crystal  space group  system  functional  remark  result
gaseous CF2CFCF2  -  name: pentafluoroallyl radical  binary-encounter-Bethe (BEB) theory on Hartree-Fock orbitals with an ωB97M-V threshold  not checked against measurements  total EI cross section (70 eV) 8.17 Å²; total EI cross section (100 eV) 8.90 Å²; total EI cross section (200 eV) 8.29 Å²; total EI cross section (500 eV) 5.54 Å²; total EI cross section (1000 eV) 3.55 Å²
the gas-phase reaction GeMe3(O2CH) → GeHMe3 + CO2  -  -  CCSD(T)//PBE0-D3(BJ)  not checked against measurements  enthalpy of reaction at 298 K 40.8 kJ/mol
halite-type Ga<sub>0.75</sub>Sc<sub>0.25</sub>N with lutetium replacing 8.33% of the host cations  -  zero pressure, one Ga<sub>32</sub>Sc<sub>12</sub>Lu<sub>4</sub>N<sub>48</sub> SQS  r2SCAN+rVV10  -  N effective coordination number 5.8; mean bond length at N sites 2.161 angstrom
2H-WS<sub>2</sub>  P6<sub>3</sub>/mmc  lithium in an interstitial position (Li<sub>i</sub>)  r2SCAN+rVV10 with HSE06 band edges  a lower state may be missing  highest thermodynamically stable charge state 1 e; lowest value of q among the stable charge states 0.00 e
gaseous Ge(NH2)2  -  name: diamidogermanium  ωB97M-V//ωB97X-D3(BJ)  an electronic state is unsure  E(cation, optimized) − E(cation, neutral geometry) -0.60 eV
InAl3P4  P-43m  Ag on Al's site, an ordered alloy  r2SCAN  -  QTAIM charge of the Ag atom with the defect in the +1 charge state 0.21 e; QTAIM charge of the Ag atom with the defect in the -2 charge state 0.13 e
low-density a-InGaZnO<sub>4</sub> model with ρ = 5.53 g·cm⁻³  -  O atom (of a hydroxyl; neighbours Ga at 1.92 Å (which has 4 O), Ga at 1.92 Å (4 O); H at 0.983 Å; 0.98 Å from the defect) at interstitial H (charge -1; as a hydroxyl; nearest metals Ga at 2.3 Å, Ga at 2.4 Å, Ga at 3.0 Å, Ga at 3.0 Å and Ga at 3.1 Å)  r2SCAN ΔSCF  a learned potential made the glass; metals trap two of the electrons, and in HSE06 such forms are almost never as stable as charge +1; includes a lasting rearrangement of the glass; without the cell's charged background, about 0.2 eV higher per unit of positive charge  core-electron binding energy shift ΔCEBE of O 1s from the O mean in the defect-free film 1.92 eV
clean AlAs(110)  -  band of the umbrella of CH3 bonded to C (3 modes per cell) at the reacting site after the step AsH2C(CH3)3(g) → AsHC(CH3)3* + H* (at two bonded surface atoms (bare Al and bare As)), 1.4 nm² cell  PBEsol  not checked against measurements; the product may have lower forms  I<sub>IR</sub> per cell (E ⊥ surface) 8.3 km/mol
Re substitutional at the W site of freestanding single-layer WSi<sub>2</sub>N<sub>4</sub>  -  -  HSE06  such sites, shapes and spins missed their lab check  total magnetic moment (spin only) in charge state +1 0.0 μ_B; nearest-neighbour Re–N distance in charge state +1 2.07 angstrom; Bader net charge on rhenium in charge state +1 1.60 e; total magnetic moment (spin only) in charge state 0 1 μ_B; nearest-neighbour Re–N distance in charge state 0 2.07 angstrom; Bader net charge on rhenium in charge state 0 1.62 e
non-crystalline In–Ga–Zn oxide with [In]:[Ga]:[Zn] = 4:1:1  -  O vacancy holding one H (charge 0; as H on metal; the missing O was bonded to 3 In and 1 Zn; nearest metals Zn at 1.6 Å, In at 2.1 Å, In at 2.2 Å, In at 3.6 Å and In at 3.6 Å)  HSE06  not checked against measurements; a learned potential made the glass  energy with respect to the mean of the two adjacent charge states (positive means this state is never stable) 0.96 eV
aqueous cleavage of the Si-H bond of Si(SiH3)(CH3)(OH)-H (a cluster model of silicon with carbon) by water  -  associative route in pure H₂O, 3 explicit waters in addition to the reactants  PBE0-D3(BJ)/SMD//B3LYP-D4  this method missed its lab check; in ωB97M-V/SMD it lies below a neighboring minimum, so is no barrier from that side  ΔG‡(TS1) vs. separated reactants (Si–O formation + H transfer, 25 °C) 99.9 kJ/mol
ferroelectric o-phase (Pca21) Hf<sub>0.5</sub>Zr<sub>0.5</sub>O<sub>2</sub> (001) layer between two grounded N-terminated WN (0001) contacts  -  8-cation-plane slab with ordered cations, WN in the NiAs structure epitaxially strained to the slab, atomically abrupt contacts, no domain walls, zero of polarization at cubic fluorite  RPBE on r2SCAN+rVV10 geometries  the same calculation in r2SCAN+rVV10 missed its lab check; the electrode is strained by up to 7.2%; the relaxation didn't fully converge; an electrode reconstructed; includes any change in the interface's bonding  switching-induced shift of the electron injection barrier (P away from minus toward the electrode) -1.38 eV
Ag  Fm-3m  S atom adsorption on the (111) surface, fcc-site S* at the step with bonds to 2 Ag(edge) and 1 Ag(terrace), 1 S* per 8.6 Å of close-packed B step (triangular microfacet), unreconstructed vicinal (332), 13.2 Å terraces  r2SCAN+rVV10 on rescaled PBEsol geometries  not checked against measurements  energy relative to the most stable terrace site -0.10 eV
a 2-atom Ru cluster on α-cristobalite SiO2(101) with 4.9 NH2 per nm²  -  unreacted with the surface  HSE06+D3(BJ)//r2SCAN+rVV10  the same calculation in r2SCAN+rVV10 missed its lab check; the surface is metastable, as it has a lower form  energy of the heaped or upright form less the flat-lying form 0.26 eV
rocksalt MgO with 2 Mg replaced by Be in a supercell of 16 formula units  -  one quasi-random supercell, (111)-oriented film, +2% epitaxial strain, P1 symmetry  r2SCAN+rVV10  not checked against measurements  effective coordination number (ECoN) of Mg 5.8; maximum displacement d<sub>max</sub> of Mg from its ideal site 0.14 angstrom; maximum displacement d<sub>max</sub> of O from its ideal site 0.22 angstrom
Co  P6<sub>3</sub>/mmc  freestanding nanowire (growth direction [2-1-10], diameter 0.98 nm), 18-atom repeat unit  RPBE on rescaled PBEsol geometries  a lower magnetic state may have been missed  Fermi-level DOS per atom 1.05 states/(eV atom)
the gas-phase ion-pair formation e⁻ + Ru(PhEt)(dmbd) → Ru(PhEt)⁻ + dmbd⁺ + e⁻  -  PhEt: ethylbenzene, dmbd: 2,3-dimethylbutadiene  B2GP-PLYP-D3(BJ)//ωB97X-D3(BJ)  not checked against measurements  thermochemical threshold at 0 K 12.09 eV
amorphous In-Ga oxide (In:Ga = 1:5)  -  In atom (bonded to 5 O; 3.77 Å from the defect) at an O vacancy holding one H (charge +1; as H on metal; the missing O was bonded to 1 In and 3 Ga; nearest metals Ga at 2.0 Å, In at 2.3 Å, Ga at 2.4 Å, Ga at 2.9 Å and In at 3.6 Å)  r2SCAN  such values missed their lab check, which had only other elements; a learned potential made the glass  C_Q (e²qQ/h) of ¹¹⁵In 295 MHz; quadrupolar asymmetry parameter η<sub>Q</sub> 0.39
free-standing InSe monolayer with an F adatom  -  -  HSE06  -  most stable charge state for E<sub>F</sub> at midgap 1 e; q<sub>max</sub> (stable charge states) 1 e; smallest stable q (signed) -1 e
NH<sub>3</sub>* → NH<sub>2</sub>* + H* on Rh(111) precovered with 7.0 Cl/nm²  -  1.01 nm² surface supercell  rev-vdW-DF2  not checked against measurements  reaction energy with each species adsorbed separately 1.01 eV
the reaction CNH* → CN* + H* on Al/Ir-terminated IrAl(110)  -  -  RPBE//rev-vdW-DF2  not checked against measurements  reaction energy with each species adsorbed separately 0.20 eV
an isolated pair of neutral Te and Ir atoms  -  lowest electronic state found, relative to the separate atoms  scalar-relativistic PBE0  not checked against measurements; lacks spin-orbit coupling, which matters here  interaction potential at an internuclear distance of 2 Å -1.012 eV; interaction potential at an internuclear distance of 2.2 Å -3.154 eV
a free-standing (011) film of 8 cation layers cut from antipolar orthorhombic (Pbca) Hf0.5Zr0.5O2  -  indexed on a 10.0 × 5.2 × 5.1 Å cell, Hf and Zr in alternate planes, bare  r2SCAN+rVV10  not checked against measurements  average bond distance in metal layer 1 counting from the face with the higher vacuum energy 2.042 angstrom; average bond distance in metal layer 2 counting from the face with the higher vacuum energy 2.135 angstrom; average bond distance in metal layer 3 counting from the face with the higher vacuum energy 2.147 angstrom; average bond distance in metal layer 4 counting from the face with the higher vacuum energy 2.143 angstrom; average bond distance in metal layer 5 counting from the face with the higher vacuum energy 2.143 angstrom; average bond distance in metal layer 6 counting from the face with the higher vacuum energy 2.146 angstrom
Ta- and N-doped o-Hf<sub>0.5</sub>Zr<sub>0.5</sub>O<sub>2</sub> (Pca2₁), Ta on 3.12% of cation sites and N on 1.56% of anion sites  -  stress-free, one Zr<sub>16</sub>Hf<sub>15</sub>TaO<sub>63</sub>N SQS, homogeneous ferroelectric reversal along the tetragonal-mediated path  PBEsol  the same calculation in r2SCAN+rVV10 missed its lab check; real films switch at far lower fields  homogeneous-switching coercive field from the path's steepest slope, forward 13.5 MV/cm; intrinsic coercive field from the maximum slope of the switching path, backward 14.5 MV/cm